Pt10PbGeP2 [I4/mmm] was studied in HSE06, where its electronic DOS in a window of about ±0.4 eV centered on the Fermi energy equals 0.291 states/eV per atom. MgLa3O [Pm-3m] was studied in LDA, where its electronic DOS in a window of about ±0.4 eV centered on the Fermi energy equals 0.801 states/eV per atom. Neutral antisite indium on the yttrium sublattice (InY) (site 5 of 5) in ordered Y3In0.75Al0.25 [P4/mmm] (32-atom cell) was studied in r2SCAN+D3(BJ), where its electronic DOS in a window of about ±0.4 eV centered on the Fermi energy equals 1.066 states/eV per atom. ScTa5Nb10C8 [Cm] (far pair) was studied in HISS, where its electronic DOS in a window of about ±0.4 eV centered on the Fermi energy equals 0.248 states/eV per atom. Neutral antisite sulfur on the tellurium sublattice (STe) in ordered PtSSe0.5Te0.5 [P2/m] (24-atom cell) was studied in r2SCAN+rVV10, where its electronic DOS in a window of about ±0.4 eV centered on the Fermi energy equals 0.122 states/eV per atom. A substitutional hafnium impurity at the lanthanum site (HfLa) (next to 6 La, 2 Mg and 6 Zn) in ordered Mg0.25Zn0.75La [Pmmm] (1 in 16) was studied in HSE06, where its electronic DOS in a window of about ±0.4 eV centered on the Fermi energy equals 0.784 states/eV per atom. Within LDA, a substitutional zinc impurity at the nickel site (ZnNi) in HfNiSi2 [P4/nmm] (1 in 8) is found to have an electronic DOS in a window of about ±0.4 eV centered on the Fermi energy of 0.554 states/eV per atom. A substitutional silver impurity at the copper site (AgCu) in CuAl7 [Fm-3m] (25% Ag) was studied in MGGAC (remark: doubtful: the k-mesh, or the interpolation on it, may be too coarse), where its electronic DOS in a window of about ±0.4 eV centered on the Fermi energy equals 0.303 states/eV per atom.